DFT results

According to PBEsol on rescaled r2SCAN geometries, a free-standing 0.67 nm thick (010) film of NiSi (space group Pnma) (4 atomic layers, with 3.5 Cl atoms/nm² adsorbed in an ordered layer on the top face) (remark: not checked against measurements) has an adsorption energy per Cl atom relative to ½ Cl2 (negative = bound, no ZPE) of -2.10 eV.
At the PBEsol on rescaled r2SCAN geometries level, a freestanding 1.14-nm-thick (110)-oriented thin film of copper (Cu) (space group #225) (9 atomic layers thick, top surface covered by an ordered chlorine overlayer at 5.5 atoms nm⁻²) (remark: not checked against measurements) shows an adsorption energy per Cl atom relative to ½ Cl2 (negative = bound, no ZPE) of -2.17 eV.
According to RPBE on rescaled r2SCAN geometries, a free-standing 1.1 nm thick (100) film of CoSi (space group P213) (20 atomic layers, both faces Co/Si-terminated and cut 0.87 Å above the next Co/Si layer, with 5.2 Cl atoms/nm² adsorbed in an ordered layer on the top face) (remark: not checked against measurements) has an adsorption energy per Cl atom relative to ½ Cl2 (negative = bound, no ZPE) of -1.65 eV.